Calculations on InZnTiHf (#99) (+2.4% biaxial (001) strain at constant perpendicular cell length) with HSE06 yield a calculated energy band gap of 0.0 eV.
With r2SCAN, we obtain for Ag2ZnSnS4 (Pc) (+0.75% biaxial strain in the (001) plane) a calculated energy band gap of 1.1 eV.
With vdW-DF3-opt1, we obtain for SnGe5 (#44) (+4.5% (010) biaxial strain) a calculated energy band gap of 0.0 eV.
Calculations on VMoC2 (R3m) (on the lattice of TiMoC2) with HSE06 yield a calculated energy band gap of 0.0 eV.